Calculated properties

Calculations on CoIrPdNi5Si8 [Pm] with MACE-MPA-0 (machine-learned potential) yield a ΔHf of -0.53 eV per atom. Calculations on the BaMg2N2 (110) surface [P2/m] (t_film = 5.4 Å) with PET-OMAD-S (machine-learned potential) yield an E_surf of 0.03 J/m^2. Calculations on the C54 TiGe2 (100) surface [Fddd] (t_film = 7.4 Å) with PBE (remark: doubtful: it includes the strain energy of another functional's geometry) yield an E_surf of 1.54 J/m^2. With WC, we obtain for the Mn2AuAl (110) surface [Pmmm] (t_film = 9.0 Å) an electronic DOS in a window of about ±0.2 eV centered on the Fermi energy of 0.841 states/eV per atom, an electron spin polarization in an energy window around EF of -51.39 % and a maximum local spin moment of 3.437 μ_B.